Formula, Symmetry, Case, Method, Remark, Result
intermetallic La3CoIn3Sn2, "P-62m, no. 189", Mössbauer hyperfine parameters of 119Sn, r2SCAN meta-GGA, -, Sn Mössbauer isomer shift with respect to CaSnO3 or SnO2 1.94 mm/s; QS(Sn) 1.50 mm/s; electric field gradient (EFG) Vzz at tin nuclei -18.0 ×10²¹ V/m²; asymmetry parameter η of the Sn EFG tensor 0.00
intermetallic La3Pt4Zn2, "C2/m, no. 12", -, r2SCAN meta-GGA, -, Bader volume averaged over La sites 20.9 Å^3; Bader volume averaged over Pt sites 26.4 Å^3; Bader volume averaged over Zn sites 15.2 Å^3
MgIrPdGa, Pmmm, -, r2SCAN meta-GGA, "metallic, and in good metals electrons carry most of the heat", K/μ 3.42; vl 4.57 km s⁻¹; transverse sound velocity 2.10 km s⁻¹; average elastic wave velocity vm 2.36 km s⁻¹; Debye temperature θD 289 K; minimum phonon thermal conductivity 0.82 W/(m·K)
intermetallic TiAu4Al, "Cmmm, no. 65", -, r2SCAN meta-GGA, -, mean atomic volume 16.6 Å³ per atom